{"formula": "bcc-Mo(110)/F/bcc-Mo(110) with an interfacial F areal density of 12.5 nm⁻²", "case": "bottom-up layer sequence, 0° between close-packed rows", "xc": "RPBE", "remark": "the same calculation in r2SCAN missed its lab check; an idealized interface; a small or negative work is unsure; a lower structure may exist", "W_sep at the weakest cut [J m-2]": 0.03}
{"formula": "(22-47) twin boundary in TaN with the WC structure", "xc": "PBEsol", "remark": "not checked against measurements; a lower structure may exist", "work of separation (W_sep) [J m-2]": 4.13}
{"formula": "the (21-33) twin boundary in hcp Os", "xc": "r2SCAN", "remark": "not checked against measurements", "work of separation (W_sep) [J m-2]": 5.67}
{"formula": "the Σ3 (441)/(225)[1-10] asymmetric tilt grain boundary in fcc Al", "xc": "PBEsol", "remark": "not checked against measurements", "work of separation (W_sep) [J m-2]": 2.03}
{"formula": "symmetric tilt grain boundary on the (3 3 10) plane about the [1-10] axis in MoSi2 (C11b structure)", "xc": "r2SCAN", "remark": "not checked against measurements", "work of separation (W_sep) [J m-2]": 3.31}
{"formula": "contact between (111)-oriented fcc Cu and (0001)-oriented hcp Ru with an interlayer of 6.8 Cl atoms per nm²", "case": "stack given from the bottom upwards, 13:12 matched surface cells, coherency strain up to 1.4%, azimuthal misorientation 16° between successive crystals' close-packed rows", "xc": "r2SCAN", "remark": "this method missed its lab check; an idealized interface", "W_sep at the weakest cut [J m-2]": 0.80}
{"formula": "Σ59 (553)[1-10] symmetric tilt grain boundary in CsCl-type RhAl", "xc": "r2SCAN", "remark": "not checked against measurements", "work of separation (W_sep) [J m-2]": 3.16}
{"formula": "Σ9 (221)[1-10] symmetric tilt grain boundary in rock-salt ZrN", "xc": "RPBE", "remark": "not checked against measurements", "work of separation (W_sep) [J m-2]": 2.44}
{"formula": "Σ13 (431)[-111] symmetric tilt grain boundary in rock-salt MgO", "xc": "PBEsol", "remark": "not checked against measurements", "work of separation (W_sep) [J m-2]": 1.75}
{"formula": "Σ5 (310)[001] STGB in fcc Ir", "xc": "r2SCAN", "remark": "not checked against measurements", "work of separation (W_sep) [J m-2]": 5.01}
{"formula": "Σ51 [1-10] symmetrical tilt boundary on the (551) plane in f.c.c. gold", "xc": "r2SCAN", "remark": "not checked against measurements; a lower structure may exist; the work of separation may be too high; may not be converged", "work of separation (W_sep) [J m-2]": 1.68}
{"formula": "Σ9 (221)[1-10] symmetric tilt grain boundary in rock-salt TiN", "xc": "PBEsol", "remark": "not checked against measurements", "work of separation (W_sep) [J m-2]": 3.30}
{"formula": "twin boundary on the (401) plane of β-Ga2O3", "xc": "PBEsol", "remark": "not checked against measurements", "work of separation (W_sep) [J m-2]": 1.38}
{"formula": "Σ39 (752)[-111] symmetric tilt grain boundary in bcc Nb", "xc": "RPBE", "remark": "not checked against measurements", "work of separation (W_sep) [J m-2]": 3.18}
{"formula": "Σ83 (992)[1-10] symmetric tilt grain boundary in bcc W", "xc": "PBEsol", "remark": "not checked against measurements", "work of separation (W_sep) [J m-2]": 5.25}
{"formula": "the CsCl-type NiAl(110) / 27.6 O atoms per nm² / CsCl-type NiAl(110) junction", "case": "listed from the bottom up, close-packed rows parallel", "xc": "r2SCAN", "remark": "this method missed its lab check; an idealized interface; the parted faces rebuild; it has moments that may be an artifact; a lower structure may exist", "W_sep at the weakest cut [J m-2]": 2.20}
{"formula": "D023 Al3Zr(114) / 7.7 O atoms per nm² / D023 Al3Zr(114) junction", "case": "written bottom/top, close-packed rows ∥, the two leads aligned with each other", "xc": "r2SCAN", "remark": "this method missed its lab check; an idealized interface; the parted faces rebuild", "W_sep at the weakest cut [J m-2]": 1.67}
{"formula": "Σ19 (32-50) twin boundary in WC-type MoP", "xc": "PBEsol", "remark": "not checked against measurements", "work of separation (W_sep) [J m-2]": 4.18}
{"formula": "the bcc Mo(110) / 7.5 C atoms per nm² / CsCl-type NiAl(110) junction", "case": "listed from the bottom up, matched at 9:6 surface cells, strained by up to 2.5%, each crystal's close-packed rows turned from the last one's by 16°", "xc": "RPBE", "remark": "the same calculation in r2SCAN missed its lab check; an idealized interface", "W_sep at the weakest cut [J m-2]": 2.65}
{"formula": "Σ27 (115)[1-10] symmetric tilt grain boundary in CsCl-type IrAl", "xc": "RPBE", "remark": "not checked against measurements", "work of separation (W_sep) [J m-2]": 3.19}
{"formula": "the Ti-terminated C49 TiSi2(010) / 8 O atoms per nm² / Si2-terminated C49 TiSi2(010) junction", "case": "listed from the bottom up, close-packed rows parallel", "xc": "PBEsol", "remark": "the same calculation in r2SCAN missed its lab check; an idealized interface; the parted faces rebuild; a lower structure may exist", "W_sep at the weakest cut [J m-2]": 1.53}
{"formula": "Si-terminated fluorite CoSi2(111)/Cl/Si-terminated fluorite CoSi2(111) junction with 3.3 Cl atoms/nm²", "case": "written bottom/top, close-packed rows ∥, the two leads aligned with each other", "xc": "RPBE", "remark": "the same calculation in r2SCAN missed its lab check; an idealized interface; the parted faces rebuild; a lower structure may exist", "W_sep at the weakest cut [J m-2]": 0.98}
{"formula": "L1_2 Al3Sc(111)/O/L1_2 Al3Sc(111) junction with 27.7 O atoms/nm²", "case": "written bottom/top, close-packed rows ∥, the two leads aligned with each other", "xc": "r2SCAN", "remark": "this method missed its lab check; an idealized interface; the parted faces rebuild; a lower structure may exist", "W_sep at the weakest cut [J m-2]": 2.27}
{"formula": "(22-41)[1-100] symmetric tilt grain boundary in AlB2-type TiB2", "xc": "PBEsol", "remark": "not checked against measurements", "work of separation (W_sep) [J m-2]": 6.02}